{"compound": "orthorhombic LuAlO3", "space_group": "Imma", "experimental value": "LuAlO3 (perovskite, Pnma): density 8.3 g/cm³ (single crystal, Ce-activated)", "method": "DFT-PBEsol", "density [g/cm³]": 8.359, "mean distance to the nearest neighbour [Å]": 1.946, "lattice constant a [Å]": 5.166, "lattice constant b [Å]": 7.414, "lattice constant c [Å]": 5.185, "mean distance from Lu to its 12 nearest neighbours [Å]": 2.620}
{"compound": "monoclinic Al4GaAsSb4", "space_group": "Cm", "method": "DFT-r2SCAN", "density [g/cm³]": 4.376, "mean distance to the nearest neighbour [Å]": 2.593, "lattice constant a [Å]": 14.24, "lattice constant b [Å]": 4.306, "lattice constant c [Å]": 10.52, "β of the conventional cell [°]": 119.5}